First-principles data

Calculations on the etch step (*Si)3SiH + HCl(g) → (*Si)3SiCl + H2(g) (HCl replacing H) on Si(111) with one H on each top Si atom (1.15 nm² surface cell) with r²SCAN+rVV10 (remark: not checked against measurements) yield a binding energy of the reactant on the surface before reaction (negative if bound) of -0.12 eV, a ΔE (separated reactants → separated products) of -0.88 eV, a reaction energy to the adsorbed products, referenced to the separated reactants, excluding desorption of -0.90 eV and a desorption energy (E$_{des}$) of the gas-phase product of 0.02 eV.
Calculations on the etch step (*O)2SiF2 + FNO(g) → (*O)SiF3 + *ONO (FNO breaking the Si-O back bond) on low-quartz SiO$_{2}$ (0001) surface covered with geminal silanols at 9.7 OH groups per nm² (1.44 nm² surface cell) with r²SCAN+rVV10 (remark: not checked against measurements) yield an initial-state adsorption energy E$_{ad}$ (negative for binding) of -0.47 eV, an energy of the product state with respect to the non-interacting reactants of 0.33 eV and an energy change on forming the product from the separated reactants at the most favourable site identified of 0.26 eV.